Al$_3$Sc (Pm$\bar{3}$m), copper atoms randomly occupying aluminum lattice sites, 12.0 per 100 lattice sites, or 16% of the Al sites, atoms at rest, averaged over directions / r2SCAN + Kubo-Greenwood on PBEsol geometries / residual (zero-temperature) resistivity: 48.1 μΩ cm / residual resistivity per unit defect concentration: 4.0 μΩ cm per % of sites
RuAl (Pm$\bar{3}$m), magnesium atoms randomly occupying ruthenium lattice sites, 11.8 per 100 lattice sites, or 24% of the Ru sites, atoms at rest, averaged over directions / PBEsol + Kubo-Greenwood / residual (zero-temperature) resistivity: 113 μΩ cm / residual resistivity per unit defect concentration: 9.6 μΩ cm per % of sites
NiAl (Pm$\bar{3}$m), tantalum atoms randomly occupying aluminum lattice sites, 2.8 per 100 lattice sites, or 6% of the Al sites, begun with parallel moments, atoms at rest, averaged over directions, two spin channels in parallel / r2SCAN + Kubo-Greenwood on PBEsol geometries (remark: this functional tends to overestimate metals' moments) / residual (zero-temperature) resistivity: 29.6 μΩ cm / residual resistivity per unit defect concentration: 10 μΩ cm per % of sites
NiSi$_2$ (Fm$\bar{3}$m), tungsten atoms randomly occupying nickel lattice sites, 5.8 per 100 lattice sites, or 17% of the Ni sites, atoms at rest, averaged over directions / PBEsol + Kubo-Greenwood / residual (zero-temperature) resistivity: 139 μΩ cm / residual resistivity per unit defect concentration: 24 μΩ cm per % of sites
Ta (Im$\bar{3}$m), hafnium atoms randomly occupying tantalum lattice sites, 12.0 per 100 lattice sites, atoms at rest, averaged over directions / PBEsol + Kubo-Greenwood / residual (zero-temperature) resistivity: 11.1 μΩ cm / residual resistivity per unit defect concentration: 0.92 μΩ cm per % of sites
ZrN (Fm$\bar{3}$m), copper atoms randomly occupying zirconium lattice sites, 12.0 per 100 lattice sites, or 24% of the Zr sites, atoms at rest, averaged over directions / r2SCAN + Kubo-Greenwood on PBEsol geometries (remark: the lattice partly rebuilt itself on relaxing; not fully relaxed) / residual (zero-temperature) resistivity: 242 μΩ cm / residual resistivity per unit defect concentration: 20 μΩ cm per % of sites
TiSi$_2$ (Fddd), rhodium atoms randomly occupying titanium lattice sites, 11.9 per 100 lattice sites, or 36% of the Ti sites, atoms at rest, averaged over directions / PBEsol + Kubo-Greenwood / residual (zero-temperature) resistivity: 257 μΩ cm / residual resistivity per unit defect concentration: 22 μΩ cm per % of sites
IrAl (Pm-3m), randomly placed Ti atoms on Al sites, 11.8 per 100 lattice sites, or 24% of the Al sites, atoms at rest, averaged over directions / PBEsol + Kubo-Greenwood (remark: spin-orbit coupling, which is left out, would probably raise it; a cell changed shape, which a film might not allow) / residual (zero-temperature) resistivity: 62.7 μΩ cm / residual resistivity per unit defect concentration: 5.3 μΩ cm per % of sites
Mo (Im-3m), randomly placed W atoms on Mo sites, 6.0 per 100 lattice sites, atoms at rest, averaged over directions / r2SCAN + Kubo-Greenwood on PBEsol geometries (remark: the extrapolation to zero broadening is over 20% unsure; may be somewhat high, as the method gives the perfect crystal a resistivity too; spin-orbit coupling, which is left out, would probably raise it) / residual (zero-temperature) resistivity: 0.37 μΩ cm / residual resistivity per unit defect concentration: 0.062 μΩ cm per % of sites
NiSi (Pnma), randomly placed Nb atoms on Ni sites, 12.0 per 100 lattice sites, or 24% of the Ni sites, atoms at rest, averaged over directions / PBEsol + Kubo-Greenwood (remark: the lattice partly rebuilt itself on relaxing; a cell changed shape, which a film might not allow; not fully relaxed) / residual (zero-temperature) resistivity: 206 μΩ cm / residual resistivity per unit defect concentration: 17 μΩ cm per % of sites
amorphous Ru36Al24O40, melt-quenched, atoms at rest / LDA + Kubo-Greenwood on PBEsol geometries (remark: the same calculation in r2SCAN missed its lab check on glasses; the true value may be far higher, owing to localization; its elements have begun to separate, so it may depend on the cell's size; a learned potential made the glass) / ρ(T → 0): 429 μΩ cm
a-Ru$_{72}$Al$_{18}$N$_{10}$, melt-quenched, atoms at rest / PBEsol + Kubo-Greenwood (remark: the same calculation in r2SCAN missed its lab check on glasses; a learned potential made the glass) / ρ(T → 0): 132 μΩ cm
Ru (P6$_3$/mmc), tin atoms randomly occupying ruthenium lattice sites, 3.1 per 100 lattice sites, atoms at rest, averaged over directions / r2SCAN + Kubo-Greenwood on PBEsol geometries / residual (zero-temperature) resistivity: 24.4 μΩ cm / residual resistivity per unit defect concentration: 7.8 μΩ cm per % of sites
Sc$_2$Al (P6$_3$/mmc), randomly located scandium vacancy defects (V_Sc), 5.9 per 100 lattice sites, or 9% of the Sc sites, atoms at rest, averaged over directions / PBEsol + Kubo-Greenwood (remark: many defects may have changed form on relaxing) / residual (zero-temperature) resistivity: 163 μΩ cm / residual resistivity per unit defect concentration: 28 μΩ cm per % of sites